First-principles data

compound, symmetry, theory, lattice constant a [Å], c-axis length [Å], density [g/cm³], nearest-neighbor distance averaged over all atoms [Å], shortest bond length from N to its first coordination sphere [Å], first-shell N bond distance (max.) [Å], lab value
N, R-3c, rev-vdW-DF2, 9.434, 12.70, 1.141, 1.111, 1.110, 1.111, N (solid): density = 1.03 g/cm³ (frozen solid)